TaWS4 in P-6m2, Cr on the Ta site (Cr(Ta)), 1 in 4 | rev-vdW-DF2 | mean density of states in a window of roughly ±0.4 eV centred on EF: 0.338 states/eV per atom